Simulation summary

When N_{O} in TlNa₂PO₄ in I4̄2m, no. 121 (1 of 16 replaced) is calculated with r2SCAN+D4 (remark: doubtful: it includes the strain energy of another functional's geometry), the substitution energy is 4.97 eV.
When Mn_{Ta} in Ta₂Ba₄O₉ in P6₃/m, no. 176 (1 of 4 replaced) is calculated with r2SCAN meta-GGA, the substitution energy is 5.97 eV.
We ran MACE-MPA-0 (machine-learned potential) on Mn_{Pt} in ZnAgAuPt in P4mm, no. 99 (1 of 8 replaced) and found that its substitution energy is 0.50 eV.
When Br_{O} (next to 1 Ge and 2 Si) in ordered Ge₀.₅Si₀.₅O₂ in Cmmm, no. 65 (1 of 16 replaced) is calculated with r2SCAN meta-GGA, the substitution energy is 7.98 eV.
We ran rVV10 on Ga_{In} (site 2 of 6) in In₆Se₅S in P3m1, no. 156 (1 of 18 replaced) and found that its substitution energy is -0.09 eV.
When O substituting for P (site 1 of 2) in In3NPAs in Cm (1 in 6) is calculated with r2SCAN meta-GGA, the substitution energy is -1.33 eV.
We ran PET-OMat-S (machine-learned potential) on Pt_{Ag} (site 3 of 4) in ordered AgTe₀.₅S₀.₅ in P1, no. 1 (1 of 16 replaced) and found that its substitution energy is -0.07 eV.
When Sb substituting for Te in HgZnTe2 in I-42d (1 in 16) is calculated with PET-OMAD-S (machine-learned potential), the substitution energy is 0.92 eV.
When Ga_{Al} (site 1 of 3) in Al₅Ti in C2/m, no. 12 (1 of 30 replaced) is calculated with DFT (PBEsol), the substitution energy is 0.05 eV.
We ran rVV10 on As_{Se} (site 1 of 5) in TaHf₄Se₁₀ in P3̄m1, no. 164 (1 of 40 replaced) and found that its substitution energy is 1.87 eV.
We ran r2SCAN+SOC on Sb_{Sn} in SnSi₅C₆ in P4̄m2, no. 115 (1 of 4 replaced) and found that its substitution energy is 1.64 eV.
We ran r2SCAN+D3(BJ) on B substituting for C in rock-salt ThC in Fm-3m (1 in 16) and found that its substitution energy is 1.16 eV.
When As substituting for Sn in SnGe2 in I41/amd (1 in 10) is calculated with r2SCAN+rVV10, the substitution energy is 0.38 eV.
We ran HSE06 hybrid DFT on Cd_{Ti} in AlTi₃C in R3̄m, no. 166 (1 of 21 replaced) and found that its substitution energy is 2.91 eV.
We ran r2SCAN meta-GGA on Cd substituting for Cu in Cu2MnGeS4 in I-42m (1 in 8) and found that its substitution energy is 0.51 eV.
We ran DFT (PBEsol) on Pb_{Sb} in L21 Ni₂MgSb (1 of 8 replaced) and found that its substitution energy is 0.83 eV.